According to r2SCAN+SOC, MnTl2Cl4 in P2_1/m, monoclinic has an orbital moments (spins along [1 0 −0.05], Mn) of 0.005 μB and an orbital moments (spins along b, Mn) of 0.006 μB.